rigid-ion Morse (force field) run on Ba3ZrSn2O9 (P4/mmm, No. 123), pressurized to 4 GPa finished: volume = 14 A^3/atom
LAK run on bcc palladium finished: near-Fermi-level density of states (DOS, window half-width ≈ 0.2 eV) = 1.405 states/eV per atom, mean Fermi speed = 4.247 10⁵ m/s